DFT results

| compound | symmetry | theory | bulk modulus B_0 [GPa] |
|---|---|---|---|
| ZrSb | Cmcm | r²SCAN | 96 |
| Ta₂Os₆B | Fm3̄m | r²SCAN | 353 |